Crystal & Space group & Method & Result \\
\hline
rhombohedral Th$_{2}$Co$_{17}$ & - & r2SCAN & EFG V$_{zz}$ (Th) 11.5 ×10²¹ V/m²; Th quadrupolar asymmetry parameter η$_{Q}$ 0.00; Th quadrupolar coupling constant C$_{Q}$ (absolute value) 867 MHz; max. NQR freq. (Th) 260 MHz \\
BaAg$_{2}$SiTe$_{2}$Se$_{2}$ & C2 & r²SCAN+rVV10 & EFG V$_{zz}$ (Ag) -12.1 ×10²¹ V/m²; Ag quadrupolar asymmetry parameter η$_{Q}$ 0.39; EFG V$_{zz}$ (Ba) -3.40 ×10²¹ V/m²; Ba quadrupolar asymmetry parameter η$_{Q}$ 0.47; Ba quadrupolar coupling constant C$_{Q}$ (absolute value) 19.4 MHz; max. NQR freq. (Ba) 10.0 MHz \\
C$_{2}$H$_{10}$As$_{2}$N$_{2}$O$_{4}$ & C2/c & r²SCAN+rVV10 & EFG V$_{zz}$ (C) 3.07 ×10²¹ V/m²; C quadrupolar asymmetry parameter η$_{Q}$ 0.34; EFG V$_{zz}$ (As) -30.0 ×10²¹ V/m²; As quadrupolar asymmetry parameter η$_{Q}$ 0.39; As quadrupolar coupling constant C$_{Q}$ (absolute value) 225 MHz; max. NQR freq. (As) 116 MHz \\
Ca$_{2}$Zn$_{3}$Ga$_{4}$Si & P$\bar{4}$m2 & r2SCAN & EFG V$_{zz}$ (Ca) 1.10 ×10²¹ V/m²; Ca quadrupolar asymmetry parameter η$_{Q}$ 0.59; Ca quadrupolar coupling constant C$_{Q}$ (absolute value) 1.08 MHz; max. NQR freq. (Ca) 0.224 MHz; EFG V$_{zz}$ (Si) -2.38 ×10²¹ V/m²; Si quadrupolar asymmetry parameter η$_{Q}$ 0.00 \\